PET-MAD-S 1.6 (machine-learned potential) run on GeSi6 (space group Cm), C substituting for Ge (site 2 of 2), 1 in 6 finished: ΔE_sub = 1.19 eV
SevenNet-l3i5+D3(BJ) (machine-learned potential) run on HfIn2SiO7 (space group #8) finished: average volume per atom = 13.7 Å³ per atom
GLLB-SC run on cubic CsO4Cl (remark: doubtful: the cell's symmetry or starting geometry may have kept it from a lower structure) finished: computed minimum vertical band gap = 9.835 eV
DFT-HSE06 run on AlBN2 (space group P3m1), (11-20) surface, 5.7 Å film finished: EA = 2.40 eV